First-principles data

crystal	case	functional	remark	infrared band strength per cell for out-of-plane polarisation [km/mol]
clean Ru(0001) surface	band of the skeletal bend at Mo bonded to five F and three Ru (mixed with the skeletal bend at Ru bonded to F and 9 Ru; one mode per cell) at the reacting site after the step MoF6 → MoF5* + F*, cell covering 1.0 square nanometres	DFT (PBEsol)	not checked against measurements; the product may have lower forms	0.0